1. Lu₄SnTe₄ [No. 12]: r²SCAN mean distance from the Lu site to its 6 nearest neighbours 3.040 Å